{"compound": "Mo1 S1 Te1", "system": "phosphorus-on-sulfur substitution (P_S) in a sheet, 8.33% P", "method": "DFT-HSE06", "remark": "doubtful", "ionization energy [eV]": 4.81}
{"compound": "trigonal C1 Hf3 N2", "space_group": "P3̄m1", "system": "boron-on-nitrogen substitution (B_N), 25% B", "method": "DFT (LDA)", "density of states within about 0.4 eV of the Fermi level [states/eV per atom]": 0.277}
{"compound": "fluorite-type platinum dialuminide", "system": "neutral vacant platinum site (Vac_Pt), 48-atom cell", "method": "DFT (LDA)", "density of states within about 0.4 eV of the Fermi level [states/eV per atom]": 0.377}
{"compound": "B20 nickel monosilicide", "space_group": "P2₁3", "system": "(001) surface, 6.7 Å film", "measured": "NiSi (Pnma): work function = 4.84 eV (approximate value)", "method": "DFT-PBE", "work function [eV]": 4.50}